Simulation summary

| crystal | symmetry | theory | remark | result |
|---|---|---|---|---|
| Pm-3m SrTiO3(100) on P4/nmm CaHCl(001) | - | r2SCAN+rVV10 with HSE06 band edges | - | valence offset (film less substrate) 0.854 eV; conduction offset (film less substrate) -0.732 eV |
| orthorhombic CaSnO3(010)/InP(110) stack | - | r2SCAN+rVV10 | - | work of separation 1.12 J/m²; shortest distance across 1.63 Å; interface dipole -0.201 eV |
| Si2CN4(100) on AgInSe2(110) | - | r2SCAN+rVV10 with HSE06 band edges | - | valence offset (film less substrate) -1.11 eV; conduction offset (film less substrate) 3.77 eV |
| Hf5Te4(110)/HfRu(110) stack | - | r2SCAN+rVV10 | - | work of separation 2.09 J/m²; shortest distance across 2.76 Å; contact potential -0.935 eV |
| Pd(111) coating on Nb2O5(100) (B-type pentoxide structure) | - | r2SCAN+rVV10 | - | spacing 2.05 Å |
| V3C | Cmcm | r²SCAN | - | density 6.38 g/cm³; energy above competing phases 29 meV/atom; cohesive energy 5.81 eV/atom; states at Fermi level 0.46 per eV per atom |
| ZrRu(100)/Zr3GeO8(001) Schottky contact | - | r2SCAN+rVV10 with HSE06 band edges | this method failed a lab check: a barrier's change between two metals on one substrate | electron barrier 0.940 eV; hole barrier 4.78 eV |
| SrPd2(100)/SrMg(100) stack | - | r2SCAN+rVV10 | - | work of separation 2.23 J/m²; shortest distance across 2.45 Å; contact potential 0.584 eV |